Computed values

[DFT-HSE06] Zr6GaBi2 (P-62m), neutral Zr-on-Bi antisite, 27-atom cell: mean density of states in a window of roughly ±0.4 eV centred on EF = 0.495 states/eV per atom
[DFT-r2SCAN] Pt₆Cr₂B, slab model of the (111) surface, about 14 Å thick, orientation given in the ordered crystal's axes, with molybdenum in place of the outermost chromium: calculated VBM–CBM gap = 0.00 eV
[MGGAC] CdAg₂SiSe₄ (No. 121), Pt substitutional on Ag, 1 in every 8 substituted (remark: doubtful): net magnetic moment of the simulation cell (spin only) = 0.985 Bohr magnetons, maximum local spin moment = 0.533 Bohr magnetons
[DFT-HSE06] SrMg4Ag2 (P42/mnm), (001) surface, 4.6 Å film: calculated VBM–CBM gap = 0.00 eV
[rev-vdW-DF2] YPt5As (P4/mmm), neutral Pt-on-As antisite, 28-atom cell, from the pure elements (remark: doubtful: it includes the strain energy of another functional's geometry): defect formation energy = 1.62 eV
[vdW-DF3-opt2] B3 aluminum antimonide: calculated widest band gap in the vicinity of the Fermi level = 1.261 eV, calculated E_LUMO − E_HOMO = 1.261 eV; vs measured: band gap = 1.63 eV (300 K, bulk)
[DFT (LDA)] pyrite-type lead dioxide, Ga substitutional on Pb, 1 in every 8 substituted (remark: doubtful: the pseudopotential, basis or grid may have caused an error): substitution energy E_sub = -0.36 eV
[DFT-r2SCAN] CaSnO3, (110) film, about 12 Å thick (on the ordered crystal's own axes): valence band maximum below the vacuum level = 5.83 eV
[GW (G0W0 from r2SCAN)] TeAsI (No. 11), 2D slab, N = 3 layers: calculated VBM–CBM gap = 1.61 eV
[HSE12s] Cu₅AgP (No. 123): mean density of states in a window of roughly ±0.4 eV centred on EF = 0.178 states/eV per atom
[WC] copper (Cu) (No. 225), substitutional Mo atom, 1 in every 27 substituted (remark: doubtful): net magnetic moment of the simulation cell (spin only) = 0.825 Bohr magnetons
[DFT-PBEsol] LaYRu2Si2 (P4mm): elastic constant C33 = 105.0 GPa, elastic constant C44 = 32.82 GPa, polycrystalline Poisson's ratio ν (Hill average) = 0.267